According to r2SCAN0, selenium on the nitrogen site (5-fold site) in Rb2N3I (P4/mbm, #127) (1 of 12 replaced) (remark: doubtful) has a theoretical largest energy gap near the Fermi level of 2.663 eV. At the r²SCAN level, sulfur on the chlorine site (6-fold site) in Cs2ScCl5 (P4/mmm, #123) (1 of 20 replaced) shows a theoretical largest energy gap near the Fermi level of 3.242 eV and a theoretical HOMO-LUMO energy gap ΔEHL of 0.000 eV. At the DD-RSH-CAM level, CuGaSiSe4 (I-4, #82) shows a theoretical largest energy gap near the Fermi level of 3.092 eV and a theoretical HOMO-LUMO energy gap ΔEHL of 3.092 eV. At the HSE level, Tl2Cr2PbO8 (R-3m, #166) shows a theoretical largest energy gap near the Fermi level of 3.430 eV and a theoretical HOMO-LUMO energy gap ΔEHL of 3.430 eV. In experiments on undoped MgGeP2 (sphalerite, F-43m), the band gap is 2.0 eV. According to mBJ, vanadium on the magnesium site in MgGeP2 (I-42d, #122) (1 of 8 replaced) has a theoretical largest energy gap near the Fermi level of 0.990 eV and a theoretical HOMO-LUMO energy gap ΔEHL of 0.000 eV. According to HSE, selenium on the oxygen site (site 3 of 4) in La3AlO6 (Cmc2_1, #36) (1 of 24 replaced) has a theoretical largest energy gap near the Fermi level of 5.034 eV and a theoretical HOMO-LUMO energy gap ΔEHL of 5.034 eV. In experiments on undoped CdTe (F-43m), the band gap is 1.4 eV (298 K, direct). At the HSE level, chlorine on the tellurium site in cinnabar-type CdTe (1 of 12 replaced) shows a theoretical largest energy gap near the Fermi level of 0.868 eV and a theoretical HOMO-LUMO energy gap ΔEHL of 0.000 eV. At the HSE level, a neutral Ga vacancy in GaPOS3 (P1) (36-atom cell) shows a theoretical largest energy gap near the Fermi level of 1.503 eV, a theoretical HOMO-LUMO energy gap ΔEHL of 1.503 eV, a M_tot per cell of 1 Bohr magnetons and a highest spin moment of any atom of 0.348 Bohr magnetons.